Calculated properties

1. BaPbH6 in R-3m, at 16 GPa: DFT (PBE) (remark: doubtful: so small a gap may close between the k-points) calculated E_gap 0.0 eV
2. ordered Ge0.2Si0.8C in I-4m2, -1.2% uniaxial strain along [110]: DFT-LDA conduction-band effective mass 0.29 m₀
3. CsSnI2Br in P4/mmm: DFT (PBE) calculated E_gap 0.5 eV; vs measured: CsSnI2Br (phase not stated): optical gap = 1.37 eV (Tauc plot)
4. Ga3Li in Pm-3m, on the lattice of Ga3Ge: WC (remark: doubtful) density of electronic states g(E) within roughly 0.2 eV on either side of the Fermi level 0.453 states/eV per atom, Fermi-surface average of v_F 10.18 10⁵ m/s
5. ordered PbS0.125Se0.875 in Amm2, +2% uniaxial strain along [100]: rev-vdW-DF2 cell length a 12.57 Å, unit-cell parameter b 8.668 Å, c-axis lattice parameter 8.672 Å, crystal density 7.881 g cm⁻³, average nearest-neighbor distance 3.039 Å, minimum first-shell distance around S 2.957 Å
6. MoCoSi in P-62m, +1.5% uniaxial strain along [11-20]: DFT-LDA density of electronic states g(E) within roughly 0.2 eV on either side of the Fermi level 1.135 states/eV per atom
7. Sr2HfRuO6 in P4/mmm: DFT (PBEsol) (remark: doubtful) density of electronic states g(E) within roughly 0.2 eV on either side of the Fermi level 0.433 states/eV per atom, spin polarization near the Fermi level 6.80 %, largest atomic spin magnetic moment 0.190 μ_B
8. LiAlO2 in R-3m: DFT (PBE) lowest optical-branch frequency at the BZ center (negative for an imaginary mode) -221.9 1/cm, average electronic part of the relative permittivity 3.029, isotropically averaged refractive index n(λ → ∞) 1.740, signed birefringence (n_ε − n_ω) -0.087; vs measured: LiAlO2 (phase not stated): refractive index = 1.6038 (at 589 nm, least principal value)
9. ordered W0.5Mo0.5O3 in Pmma, Pmma order with 67% unlike pairs: DFT (PBEsol) mean atomic volume 14 Å^3/atom
10. Ga5AlN6 in R3, -2.4% biaxial strain in the (0001) plane, other dimensions held: HSE06@PBE calculated E_g^dir 3.854 eV
11. ordered In0.25Al0.75N in Pm: WC calculated E_g^dir 1.952 eV
12. hexagonal sodium bismuthide in P6_3/mmc: SevenNet-0 (machine-learned potential) mean atomic volume 32 Å^3/atom
13. 3C-silicon carbide, +1.5% shear strain between [001] and [110]: HSE06@PBE calculated E_gap 2.2 eV; vs measured: unstrained SiC (beta, F-43m): band gap = 2.4 eV
14. Cs4BiTaF12 in P-3m1, -3% uniaxial strain along [1-100]: DFT (PBE) E(ε) − E(0) 1.655 meV/atom, applied uniaxial stress (σ > 0 for tension) -0.594 GPa
15. tantala (Ta2O5) in Pmmn: GLLB-SC conduction-band effective mass 0.56 m₀
16. ordered Cd0.5Zn0.5S0.5Se0.5 in Pmm2, -1% biaxial strain in the (010) plane: DFT (PBE) mean atomic volume 24 Å^3/atom